Calculated properties

| Crystal | Symmetry | System | Theory | Remark | γ_surf [J/m^2] |
|---|---|---|---|---|---|
| SnSeS(100) | P2₁/c, monoclinic | - | r2SCAN+rVV10 | - | 0.1 |
| Mo₇Tc(201) | P4/mmm, tetragonal | - | r2SCAN | - | 3.2 |
| MoCoB₂(112) | Pnma, orthorhombic | - | r2SCAN | - | 2.8 |
| CaCo2P2 | I4/mmm | (001) surface | r2SCAN | - | 1.1 |
| Ba₃NiO₄(0001) | R3̄c, rhombohedral | - | r2SCAN | may be polar | 0.8 |
| TlSb (thallium antimonide) | P6₃mc, hexagonal | (101̄1)-oriented surface | r2SCAN | perhaps lowered by a distortion | 0.3 |
| MgZr5Ru6 | P-3m1 | (01-14) surface | r2SCAN | - | 2.4 |
| PtTe | R-3m | (0001) surface | r2SCAN+D4 | - | 0.3 |
| MgHgSe₂(110) | I4̄2d, tetragonal | - | r2SCAN+rVV10 | - | 0.5 |
| pyrochlore cadmium pyrotantalate(110) | - | - | r2SCAN | - | 1.6 |
| Ti3PbC | Pm-3m | (111) surface | LDA | - | 2.2 |
| CdSnGeSbP | P1 | (110) surface | r2SCAN | perhaps lowered by a distortion | 0.5 |
| YAuO₂(202̄1) | P6₃/mmc, hexagonal | - | r2SCAN | may be polar | 1.0 |
| Cu₃AsSe₂S₂(010) | Pmn2₁, orthorhombic | - | r2SCAN | - | 0.2 |
| L12 NbRu₃(111) | Pm3̄m, cubic | - | r2SCAN | - | 2.4 |
| MgNi₂Sn₂(011̄2) | P3̄m1, trigonal | no spin | r2SCAN | - | 1.1 |